Calculated properties

We ran r2SCAN meta-GGA on a Sr-for-K substitution (site 2 of 2) in K2LaYO4 (P2/m) (on 1 of 8 sublattice sites) and found that its substitution energy is 0.03 eV.
When the neutral O interstitial in SrPt2Zn3 (P6/mmm) (36-atom host supercell, chemical potentials taken from the elemental phases) is calculated with r2SCAN meta-GGA (remark: doubtful), the defect formation energy is -3.06 eV.
We ran r2SCAN meta-GGA on In substituting for Hg in CsLiHgSe2 (Cmme) (1 in 6) and found that its mean distance from the doped site to its 2 nearest neighbours is 2.559 Å and its change in volume per atom is 2.323 %.
We ran r2SCAN meta-GGA on NiPdAuZn3 (I4/mmm) and found that its energy of formation is -0.34 eV/atom.
When a Li-for-In substitution (site 1 of 2) in In3Te4 (R-3m) (on 1 of 12 sublattice sites) is calculated with r2SCAN+rVV10, the lattice constant a is 4.256 Å, the lattice constant c is 40.93 Å, the mean distance from the doped site to its 6 nearest neighbours is 3.000 Å and the change in volume per atom is -1.102 %.
We ran r2SCAN meta-GGA on a Ni-for-Co substitution (8-fold site) in Fe2Co3 (I4/mmm) (on 1 of 15 sublattice sites) and found that its density of states within about 0.4 eV of the Fermi level is 0.498 states/eV per atom, its spin polarisation near the Fermi level is -45.19 %, its net spin moment of the cell is 55.54 μB and its largest spin moment on one atom is 3.039 μB.
We ran r2SCAN meta-GGA on a neutral vacancy on the Ta sublattice (site 1 of 2) in HfTa4VC4 (P2/m) (30-site supercell) and found that its density of states within about 0.4 eV of the Fermi level is 0.361 states/eV per atom.
We ran PBEsol+DMFT on a (001) film of Fe4Al3 (about 10 Å thick ({100} on the underlying cubic axes)) and found that its largest lasting moment of a d shell in the paramagnet is 1.356 μB, its largest instantaneous moment of a d shell is 2.109 μB and its mass enhancement of the quasiparticles is 3.179.
When the (010) surface plane of Ti2VSi3 (Amm2) (slab thickness = 5.6 Å) is calculated with HISS, the work function is 4.58 eV.
We ran GGA-PBEsol on the (11-20) surface of MgGa (P-6m2) (6.3 Å film) and found that its surface energy is 0.74 J/m2.
When the (100) surface plane of Sr2GaSbP (P21/m) (slab thickness = 13.9 Å) is calculated with r2SCAN+SOC (remark: doubtful: it includes the strain energy of another functional's geometry), the surface energy is 0.35 J/m2.
We ran HSE06 hybrid DFT on the (010) surface plane of MgCN2 (Pnma) (slab thickness = 6.5 Å) and found that its electron affinity is 1.50 eV.
We ran r2SCAN meta-GGA on the (11-20) surface plane of Sr2PdGa3 (P-6m2) (slab thickness = 6.5 Å) and found that its mean distance to the nearest neighbour is 2.745 Å, its distance between the film's outermost nuclei is 4.391 Å and its shortest distance between two atoms is 2.403 Å.
When a neutral vacancy on the Cu sublattice in Li5CuO4 (C2/m) (40-site supercell) is calculated with r2SCAN meta-GGA, the mean outward shift of the defect site's first shell of neighbours is 0.144 Å and the largest shift of a host atom is 0.153 Å.
When the (11-20) surface of ScRu2CoGa4 (R-3m) (6.4 Å film) is calculated with r2SCAN meta-GGA, the density of states within about 0.2 eV of the Fermi level is 0.686 states/eV per atom.
We ran GGA-PBEsol on CsK2Cl3 (Immm) and found that its mean electron mass is 0.43 m_e.